DFT results

Calculations on Ca4PAsBr2 [P2/m] with r²SCAN yield a static dielectric constant of 12.3.

Calculations on rocksalt SrO (-2.4% uniaxial strain along [111]) with LDA yield a static dielectric constant of 17.8. In the lab, unstrained SrO (Fm-3m) shows a static permittivity of 13.

With SOGGA11, we obtain for SrCa2O3 [P-3m1] a static dielectric constant of 22.8.

Calculations on YInO3 [R3c] with PBEsol yield a static dielectric constant of 14.3. Measurements on YInO3 (hexagonal, P63cm) find a static permittivity of 10 (298 K, impedance analysis).

Calculations on BaRuCdH6 [Cm] with r²SCAN yield a static dielectric constant of 17.8.

With r²SCAN, we obtain for SrB2HfO6 [R-3c] (on the lattice of BaB2HfO6) a static dielectric constant of 12.8.

With r²SCAN, we obtain for Li2BaSiS4 [I-42m] (on the lattice of Li2RaSiS4) a static dielectric constant of 9.1.

With PBEsol, we obtain for Mg2CdZnSe2S2 [C2] a static dielectric constant of 8.4.

Calculations on Ba2Ca2ZnCdS6 [Amm2] with r²SCAN yield a static dielectric constant of 12.7.

With r²SCAN, we obtain for Be2ZnCdSe4 [I-4] a static dielectric constant of 9.1.

With PBEsol, we obtain for AuAsO2 [P21/m] (-1.6% biaxial strain in the (001) plane) a static dielectric constant of 21.7.

With PBEsol, we obtain for CdHfN2 [R-3m] (-0.8% biaxial strain in the (0001) plane) (remark: doubtful: two programs disagree under PBEsol) a static dielectric constant of 60.1.

Calculations on CsLaSe2O8 [P-3m1] (on the lattice of CsLaS2O8) with PBEsol yield a static dielectric constant of 7.0.

Calculations on InNbO4 [Cmcm] with r²SCAN yield a static dielectric constant of 8.3.

Calculations on Lu2OSeF2 [R-3m] with r²SCAN yield a static dielectric constant of 15.0.

Calculations on In2LuAlSe5S [P1] with r²SCAN yield a static dielectric constant of 20.4.

With r²SCAN, we obtain for Na2LiTlI4 [Cmmm] (-0.5% biaxial strain in the (010) plane) a static dielectric constant of 13.5.

Calculations on Mg2ZnC3N6 [C2/m] with PBEsol (remark: doubtful: it relaxed to a cell whose proportions differ from the given one's by over 8%) yield a static dielectric constant of 10.9.

With r²SCAN, we obtain for α-Ga4GeO8 a static dielectric constant of 10.1.

With PBEsol, we obtain for LaYTl2S4 [P2/m] (+0.8% biaxial strain in the (001) plane) a static dielectric constant of 24.6.

With PBEsol, we obtain for Y2SiMoO8 [I-4] (+1.2% biaxial strain in the (001) plane) a static dielectric constant of 17.0.

With r²SCAN, we obtain for InAl3PAs3 [Pmm2] (-3% uniaxial strain along [010]) a static dielectric constant of 10.9.

With r²SCAN, we obtain for CaSc2HfO6 [R-3] a static dielectric constant of 14.7.

Calculations on Y2AlGaW2O12 [P-3] with r²SCAN yield a static dielectric constant of 16.9.